Simulation summary

r2SCAN with spin–orbit coupling run on Heusler Pd2HfAl in Fm-3m, r2SCAN structure (remark: the lattice has imaginary phonons at 295 K in one or more functionals) finished: ρ₀λ product (constant mean free path approximation) = 11.6 ×10⁻¹⁶ Ω m²
LAK run on Heusler Cu2GaSc in Fm-3m, geometry optimized at the r²SCAN level finished: ρ₀λ product (constant mean free path approximation) = 13.7 ×10⁻¹⁶ Ω m²
TASK run on Cu3Au-type Ir3Ti (remark: not checked against measurements) finished: ρ₀λ product (constant mean free path approximation) = 8.01 ×10⁻¹⁶ Ω m²
HSE run on CaNi2Zn3 in P6/mmm, geometry optimized at the r²SCAN level finished: resistivity–mean free path product for transport along a, constant-λ approximation = 15.4 ×10⁻¹⁶ Ω m², c-axis ρ₀λ figure of merit in the constant-mean-free-path approximation = 7.82 ×10⁻¹⁶ Ω m², ratio λ/⟨σ⟩ of mean free path to direction-averaged conductivity (constant λ) = 11.6 ×10⁻¹⁶ Ω m²
r²SCAN run on Hg2Sr3 in P4/mbm, geometry optimized at the r²SCAN level (remark: a lower, magnetic state may exist) finished: resistivity–mean free path product for transport along a, constant-λ approximation = 27.5 ×10⁻¹⁶ Ω m², c-axis ρ₀λ figure of merit in the constant-mean-free-path approximation = 18.0 ×10⁻¹⁶ Ω m², ratio λ/⟨σ⟩ of mean free path to direction-averaged conductivity (constant λ) = 23.4 ×10⁻¹⁶ Ω m²
LAK run on IrLuSn in P-62m, geometry optimized at the r²SCAN level finished: resistivity–mean free path product for transport along a, constant-λ approximation = 25.4 ×10⁻¹⁶ Ω m², c-axis ρ₀λ figure of merit in the constant-mean-free-path approximation = 9.95 ×10⁻¹⁶ Ω m², ratio λ/⟨σ⟩ of mean free path to direction-averaged conductivity (constant λ) = 16.8 ×10⁻¹⁶ Ω m²
r²SCAN run on AlPd2 in Pnma, r2SCAN cell and atomic positions, with c > a > b finished: resistivity–mean free path product for transport along a, constant-λ approximation = 19.4 ×10⁻¹⁶ Ω m², product of bulk resistivity and electron mean free path for current along b, with constant mean free path = 11.2 ×10⁻¹⁶ Ω m², c-axis ρ₀λ figure of merit in the constant-mean-free-path approximation = 10.7 ×10⁻¹⁶ Ω m², ratio λ/⟨σ⟩ of mean free path to direction-averaged conductivity (constant λ) = 12.8 ×10⁻¹⁶ Ω m²
LAK run on B2Ni2Y in C2/c, r2SCAN-optimized geometry with lattice parameters b < c < a finished: ratio λ/⟨σ⟩ of mean free path to direction-averaged conductivity (constant λ) = 15.9 ×10⁻¹⁶ Ω m²
LAK run on CsCl-type LaAg in Pm-3m, r2SCAN structure (remark: the lattice has imaginary phonons at 295 K in one or more functionals) finished: ρ₀λ product (constant mean free path approximation) = 11.8 ×10⁻¹⁶ Ω m²
GGA-PBEsol run on Ba in Cmcm, r2SCAN structure, axes a < c < b (remark: the structure isn't fully relaxed; the lattice has imaginary phonons at 295 K in one or more functionals) finished: resistivity–mean free path product for transport along a, constant-λ approximation = 30.8 ×10⁻¹⁶ Ω m², product of bulk resistivity and electron mean free path for current along b, with constant mean free path = 35.7 ×10⁻¹⁶ Ω m², c-axis ρ₀λ figure of merit in the constant-mean-free-path approximation = 32.7 ×10⁻¹⁶ Ω m², ratio λ/⟨σ⟩ of mean free path to direction-averaged conductivity (constant λ) = 33.0 ×10⁻¹⁶ Ω m²
r²SCAN run on Ni3Sn-type MoRh3, geometry optimized at the r²SCAN level finished: resistivity–mean free path product for transport along a, constant-λ approximation = 9.77 ×10⁻¹⁶ Ω m², c-axis ρ₀λ figure of merit in the constant-mean-free-path approximation = 7.74 ×10⁻¹⁶ Ω m², ratio λ/⟨σ⟩ of mean free path to direction-averaged conductivity (constant λ) = 8.99 ×10⁻¹⁶ Ω m²
RPBE run on Al2Ti in Cmmm, cell chosen so that a < b (remark: not checked against measurements) finished: resistivity–mean free path product for transport along a, constant-λ approximation = 14.9 ×10⁻¹⁶ Ω m², product of bulk resistivity and electron mean free path for current along b, with constant mean free path = 20.7 ×10⁻¹⁶ Ω m², c-axis ρ₀λ figure of merit in the constant-mean-free-path approximation = 25.0 ×10⁻¹⁶ Ω m², ρλ averaged over directions at constant λ = 19.3 ×10⁻¹⁶ Ω m²
GGA-PBEsol run on BaAl2Ge2 in Pnma, r2SCAN structure, axes b < a < c finished: resistivity–mean free path product for transport along a, constant-λ approximation = 141 ×10⁻¹⁶ Ω m², product of bulk resistivity and electron mean free path for current along b, with constant mean free path = 75.7 ×10⁻¹⁶ Ω m², c-axis ρ₀λ figure of merit in the constant-mean-free-path approximation = 247 ×10⁻¹⁶ Ω m², ratio λ/⟨σ⟩ of mean free path to direction-averaged conductivity (constant λ) = 123 ×10⁻¹⁶ Ω m²
GGA-PBEsol run on AlB2-type lutetium diboride in P6/mmm, geometry optimized at the r²SCAN level finished: resistivity–mean free path product for transport along a, constant-λ approximation = 9.61 ×10⁻¹⁶ Ω m², c-axis ρ₀λ figure of merit in the constant-mean-free-path approximation = 11.7 ×10⁻¹⁶ Ω m², ratio λ/⟨σ⟩ of mean free path to direction-averaged conductivity (constant λ) = 10.2 ×10⁻¹⁶ Ω m²
LAK run on Ga4Ti2Zr in I4/mmm, geometry optimized at the r²SCAN level finished: resistivity–mean free path product for transport along a, constant-λ approximation = 18.3 ×10⁻¹⁶ Ω m², c-axis ρ₀λ figure of merit in the constant-mean-free-path approximation = 8.78 ×10⁻¹⁶ Ω m², ratio λ/⟨σ⟩ of mean free path to direction-averaged conductivity (constant λ) = 13.4 ×10⁻¹⁶ Ω m²
LAK run on tantalum triselenide in P21/m, r2SCAN cell and atomic positions, with c > a > b (remark: without dispersion, so weakly bound layers or chains may lie too far apart; its Fermi surface is small, so slight doping could change this greatly) finished: ratio λ/⟨σ⟩ of mean free path to direction-averaged conductivity (constant λ) = 253 ×10⁻¹⁶ Ω m²
HSE run on D024 Pd3Zr, geometry optimized at the r²SCAN level finished: resistivity–mean free path product for transport along a, constant-λ approximation = 41.3 ×10⁻¹⁶ Ω m², c-axis ρ₀λ figure of merit in the constant-mean-free-path approximation = 24.4 ×10⁻¹⁶ Ω m², ratio λ/⟨σ⟩ of mean free path to direction-averaged conductivity (constant λ) = 33.6 ×10⁻¹⁶ Ω m²
HSE run on CaCu2P2 in I4/mmm, geometry optimized at the r²SCAN level finished: resistivity–mean free path product for transport along a, constant-λ approximation = 49.5 ×10⁻¹⁶ Ω m², c-axis ρ₀λ figure of merit in the constant-mean-free-path approximation = 46.6 ×10⁻¹⁶ Ω m², ratio λ/⟨σ⟩ of mean free path to direction-averaged conductivity (constant λ) = 48.5 ×10⁻¹⁶ Ω m²
LAK run on Bi2Pb2Te5 in P-3m1, geometry optimized at the r²SCAN level (remark: without dispersion, so weakly bound layers or chains may lie too far apart; its Fermi surface is small, so slight doping could change this greatly; it has a gap, or nearly one, in some functional, so may be no metal) finished: resistivity–mean free path product for transport along a, constant-λ approximation = 317 ×10⁻¹⁶ Ω m², c-axis ρ₀λ figure of merit in the constant-mean-free-path approximation = 919 ×10⁻¹⁶ Ω m², ratio λ/⟨σ⟩ of mean free path to direction-averaged conductivity (constant λ) = 405 ×10⁻¹⁶ Ω m²
HSE run on Ir4Si5 in P21/m, r2SCAN cell and atomic positions, with c > a > b finished: ratio λ/⟨σ⟩ of mean free path to direction-averaged conductivity (constant λ) = 29.6 ×10⁻¹⁶ Ω m²
r²SCAN run on Cu2La in P6/mmm (remark: not checked against measurements) finished: resistivity–mean free path product for transport along a, constant-λ approximation = 9.96 ×10⁻¹⁶ Ω m², c-axis ρ₀λ figure of merit in the constant-mean-free-path approximation = 15.7 ×10⁻¹⁶ Ω m², ρλ averaged over directions at constant λ = 11.3 ×10⁻¹⁶ Ω m²
r2SCAN with spin–orbit coupling run on Zr3Al in Pm-3m (remark: not checked against measurements) finished: ρ₀λ product (constant mean free path approximation) = 14.6 ×10⁻¹⁶ Ω m²
GGA-PBEsol run on B2 LuMg, geometry optimized at the r²SCAN level finished: ρ₀λ product (constant mean free path approximation) = 10.5 ×10⁻¹⁶ Ω m²
HSE run on beta-MgAgSb in P4/nmm, r2SCAN structure finished: resistivity–mean free path product for transport along a, constant-λ approximation = 67.8 ×10⁻¹⁶ Ω m², c-axis ρ₀λ figure of merit in the constant-mean-free-path approximation = 75.8 ×10⁻¹⁶ Ω m², ratio λ/⟨σ⟩ of mean free path to direction-averaged conductivity (constant λ) = 70.2 ×10⁻¹⁶ Ω m²